| formula | case | functional | remark | result |
|---|---|---|---|---|
| gas-phase dissociative ionization e⁻ + MoCpBr → MoCp⁺ + Br + 2 e⁻ | - | ωB97M-V//ωB97X-D3(BJ) | not checked against measurements | thermochemical threshold energy at 0 K 10.36 eV |
| AlMe2Cl adsorbed on amorphous SiO2 with 4.1 OH per nm² | adsorbed as the whole molecule, 0.69 per square nanometre | HSE06-D3//r2SCAN+rVV10 | the same calculation in r2SCAN+rVV10 missed its lab check; one small patch, and a learned potential made the glass; the surface is metastable, as it has a lower form | adsorption energy (against half a free [AlMe2Cl]2 molecule) -0.84 eV |